- triclinic La3AuS6 (P-1): PBEsol+D3 theoretical E_gap 0.8 eV
- tetragonal CaLa2Pd2 (P4/mbm): r2SCAN+SOC theoretical E_gap 0.0 eV
- (11-20) hexagonal SrCuBi surface (P-6m2), 4.5 Å slab: DFT-HSE06 theoretical E_gap 0.6 eV
- orthorhombic Cd2YAg (Imm2): DFT-HSE06 theoretical E_gap 0.0 eV
- monoclinic Nb2Co7 (C2/m): DFT-PBEsol theoretical E_gap 0.0 eV
- orthorhombic SmSeO3Cl (Pnma): HISS theoretical E_gap 5.1 eV
- (010) orthorhombic Co4Ni surface (Immm), 5.2 Å slab: DFT-PBEsol theoretical E_gap 0.0 eV
- (100) tetragonal CrSnO4 surface (I-4m2), 7.6 Å slab: HISS theoretical E_gap 3.1 eV